Calculations on MgAl2TeSe3 (P2/m) with r²SCAN+rVV10 yield a calculated energy band gap of 1.9 eV.

Calculations on CoZn2 (Fm-3m) (no spin) with r2SCAN meta-GGA yield a calculated energy band gap of 0.0 eV.

With HSE06 hybrid DFT, we obtain for AlCaGaSe4 (P4/nbm) a calculated energy band gap of 3.3 eV.

Calculations on Co2GeSn (P-6m2) with r2SCAN meta-GGA yield a calculated energy band gap of 0.0 eV.

Calculations on AgOPt3 (P2_1/c) with r2SCAN meta-GGA yield a calculated energy band gap of 0.0 eV.

Calculations on CoFe3N4 (P-43m) with r2SCAN meta-GGA yield a calculated energy band gap of 0.0 eV.

With DFT (PBEsol), we obtain for Ca3Sn (Pm-3m) a calculated energy band gap of 0.0 eV.

With r2SCAN meta-GGA, we obtain for Sr3AlWN5 (Cmcm) a calculated energy band gap of 1.1 eV.